DFT results

Tetrakis(dimethylamido)hafnium adsorbed on a full inhibitor layer of butyltrihydroxysilane (bound by Si(nBu)(OH)3 + NH2* → SiC4H11O3* + NH3; 3.4 per nm²), less one molecule per cell, on amorphous Si₃N₄ film surface with NH₂ and NH site densities of 4.3 and 4.3 nm⁻², respectively (1.16 nm² supercell) was studied in transition-state theory on rev-vdW-DF2//r²SCAN+rVV10 (remark: not checked against measurements; one patch of a glass that a learned potential made; the reference layer relaxed to a lower form; the slab has a lower form; with estimated vibrations), where its kB T² d ln k_des/dT for molecular desorption at 250 °C equals 1.08 eV, its log10(k_des/s⁻¹) for molecular desorption at 150 °C equals 6.2, its log10(k_des/s⁻¹) for molecular desorption at 250 °C equals 8.6 and its log10(k_des/s⁻¹) for molecular desorption at 350 °C equals 10.3.

Within transition-state theory on ωB97M-V//r²SCAN+rVV10, HfCl4 adsorbed on HfO₂ (amorphous, bare surface) (1.19 nm² supercell) (remark: not checked against measurements; one patch of a glass that a learned potential made; the adsorbed molecule has a nearly broken bond) is found to have a kB T² d ln k_des/dT for molecular desorption at 250 °C of 3.85 eV, a log10(k_des/s⁻¹) for molecular desorption at 150 °C of -28.6, a log10(k_des/s⁻¹) for molecular desorption at 250 °C of -19.9, a log10(k_des/s⁻¹) for molecular desorption at 350 °C of -13.9 and a log10(k_des/s⁻¹) for molecular desorption at 450 °C of -9.7.